Computed values

## OH-terminated amorphous HfO2 (6.7 OH nm⁻²), reaction Hf(NMe2)4 → HfC8H24N4(H)* (in which the surface's O-H bond parts, with what it took from the surface in brackets; Hf(NMe2)4 = tetrakis(dimethylamido)hafnium) at a full inhibitor layer of butyl(dimethylamino)dimethylsilane (bound by SiMe2(nBu)(NMe2) + H* → SiC6H15* + C2H7N; 2.5 per nm²), 10 Pa gas pressure, 1.19 nm² cell
transition-state theory on rev-vdW-DF2//r2SCAN+rVV10 results
remark: not checked against measurements; a product has no bond to the surface, and might desorb; one patch of a glass that a learned potential made; with estimated vibrations
common logarithm of the rate coefficient for the reverse process (per second) at 250 °C: 9.3

## disordered RuO2 layer on Ru(0001), with 3.8 OH per nm² (a model of ruthenium's native oxide), reaction CoCp2 → C10H9Co* + H* (by C-H scission, and then H2O leaves to the gas, taking the surface's OH with it; CoCp2 = bis(cyclopentadienyl)cobalt), 10 Pa gas pressure, 1.57 nm² cell
transition-state theory on r2SCAN+rVV10 results
remark: this method missed its lab check on sticking probabilities; one patch of a glass that a learned potential made
common logarithm of the rate coefficient for the reverse process (per second) at 250 °C: 9.5
log10 of the fraction of impinging molecules that react at 250 °C: 0.0

## a-Si3N4 with 4.3 NH2/nm² and 4.3 NH/nm², reaction NH2* + HexSH → C6H13S* + NH3 (HexSH = hexanethiol), 10 Pa gas pressure, 1.16 nm² cell
transition-state theory on ωB97M-V//r2SCAN+rVV10 results
remark: r2SCAN+rVV10 missed its lab check on sticking probabilities; its edge-sharing tetrahedra may be unusually reactive; one patch of a glass that a learned potential made; the slab has a lower form
common logarithm of the rate coefficient for the reverse process (per second) at 250 °C: 0.8

## clean W(110) surface, reaction MoCl5 → MoCl4* + Cl* at a full inhibitor layer of C6H6 (bound by C6H6 → C6H5* + ½ H2; 2.7 per nm²), 10 Pa gas pressure, 1.48 nm² cell
transition-state theory on rev-vdW-DF2//r2SCAN+rVV10 results
remark: not checked against measurements; each molecule is taken to wait as the bound ion; from a constrained structure, not a true saddle; the inhibitors move aside, over an unknown barrier; the rate leaves out the wait in a deeper state, so may be far too fast; the top may be a constrained point on the way into the layer; the top may be too high; with estimated vibrations
common logarithm of the rate coefficient for the reverse process (per second) at 400 °C: -0.3

## clean (100)-oriented TiN surface, reaction RuO4 → RuO3* + O* at a full inhibitor layer of diethyl sulfide (bound by Et2S → C2H5S* + C2H5*; 2.2 per nm²), 10 Pa gas pressure, 1.78 nm² cell
transition-state theory on r2SCAN+rVV10 results
remark: not checked against measurements; an unconfirmed saddle; other bonds change too; with estimated vibrations
common logarithm of the rate coefficient for the reverse process (per second) at 250 °C: 5.2
log10 of the fraction of impinging molecules that react at 250 °C: 0.0

## clean Ru(0001) surface, reaction C4H11OSi* → CH2* + C3H9OSi* at a full inhibitor layer of methoxytrimethylsilane (bound by SiMe3(OMe) → SiC4H11O* + ½ H2; 2.5 per nm²), 1.57 nm² periodic slab model
transition-state theory on r2SCAN+rVV10 results
remark: this method missed its lab check on layers' densities and losses; an unconfirmed saddle; some of the layer's molecules broke further as it was packed; the products may lie far above their lowest places; with estimated vibrations
common logarithm of the rate coefficient for the reverse process (per second) at 250 °C: 5.2

## bare C54-TiSi2(001), reaction Hf(NMe2)4 → C8H23HfN4* + H* (by C-H scission; Hf(NMe2)4 = tetrakis(dimethylamido)hafnium) at a full inhibitor layer of 3-hexyne (bound by hexyne → C6H9* + H*; 2.6 per nm²), 1.57 nm² cell, gas at 10 Pa
transition-state theory on r2SCAN+rVV10 results
remark: not checked against measurements; a product has no bond to the surface, and might desorb; the slab has a lower form; with estimated vibrations
common logarithm of the rate coefficient for the reverse process (per second) at 250 °C: 9.4

## bare Cu(111), reaction Ru(EtCp)2 → C14H17Ru* + H* (by C-H scission; Ru(EtCp)2 = bis(ethylcyclopentadienyl)ruthenium) at a full inhibitor layer of butylsilane (bound by SiH3(nBu) → SiC4H11* + ½ H2; 6.1 per nm²), less one molecule per cell,, 1.48 nm² cell, gas at 10 Pa
transition-state theory on optB88-vdW//r2SCAN+rVV10 results
remark: not checked against measurements; a product has no bond to the surface, and might desorb; an unconfirmed saddle; with estimated vibrations
common logarithm of the rate coefficient for the reverse process (per second) at 250 °C: 4.4

## clean Mo(110) surface, reaction Mo(cht)(CO)3 → Mo(cht)(CO)2* + CO* (Mo(cht)(CO)3 = tricarbonyl(cycloheptatriene)molybdenum) at a full inhibitor layer of aniline (bound by aniline → C6H6N* + ½ H2; 2.6 per nm²), 10 Pa gas pressure, 1.54 nm² cell
transition-state theory on optB88-vdW//r2SCAN+rVV10 results
remark: not checked against measurements; from a constrained structure, not a true saddle; the top is only an upper limit; the top may be a constrained point on the way into the layer; with estimated vibrations
common logarithm of the rate coefficient for the reverse process (per second) at 250 °C: -10.2
log10 of the fraction of impinging molecules that react at 250 °C: -27.0

## wurtzite CoO(0001) with 5.7 bridging OH per nm² (a model of cobalt's native oxide), reaction [C4H9S]* + MoCl5 → Cl* + [C4H9S]MoCl4 at a full inhibitor layer of butanethiol (bound by BuSH + OH* → C4H9S* + H2O; 5.7 per nm²), 1.40 nm² cell, gas at 10 Pa
transition-state theory on optB88-vdW//r2SCAN+rVV10 results
remark: not checked against measurements; from a constrained structure, not a true saddle; in the adsorbed product the ligand only bridges to the surface; its electronic state is in doubt; other bonds change too; the top may be a constrained point on the way into the layer; this method nearly closes the oxide's gap; with estimated vibrations
common logarithm of the rate coefficient for the reverse process (per second) at 400 °C: 8.1

## amorphous MoO3 with 4.1 OH per nm² (a model of molybdenum's native oxide), carrying the product of O-H* + Ru(tmm)(CO)3 → O-Ru(CO)3(tmm·H)*, reaction Ru(CO)3(tmm·H)* + H2 → Ru(CO)2(tmm·H)(H2)* + CO, 10 Pa gas pressure, 1.46 nm² cell
transition-state theory on ωB97M-V//r2SCAN+rVV10 results
remark: not checked against measurements; one patch of a glass that a learned potential made; the ligand could probably leave far faster unaided; with estimated vibrations
common logarithm of the rate coefficient for the reverse process (per second) at 250 °C: 7.2

## Si(100)-2×1 fully covered by H–Si–Si–OH dimers with the same orientation along the row, reaction Si-H* + MoCl5 → Si-Cl* + MoHCl4 at a full inhibitor layer of (dimethylamino)trimethylsilane (bound by SiMe3(NMe2) + H* → SiC3H9* + C2H7N; 3.4 per nm²), less one molecule per cell,, 10 Pa gas pressure, 1.18 nm² cell
transition-state theory on HSE06-D3(BJ)//r2SCAN+rVV10 results
remark: not checked against measurements; an unconfirmed saddle; its electronic state is in doubt; with estimated vibrations
common logarithm of the rate coefficient for the reverse process (per second) at 400 °C: 2.2
log10 of the fraction of impinging molecules that react at 400 °C: -7.2